{"formula": "CaCu2Sn2", "sg": "C2/m", "xc": "DFT (r2SCAN)", "average volume per atom [A^3/atom]": 21.1}
{"formula": "AlBN2", "sg": "P-4m2", "case": "+2% biaxial strain in the (001) plane", "xc": "DFT (PBEsol)", "average volume per atom [A^3/atom]": 8.2}